- LiCr₁₁O₁₇ (R3m, no. 160): PBE+U largest local spin magnetic moment μ_spin 3.390 Bohr magnetons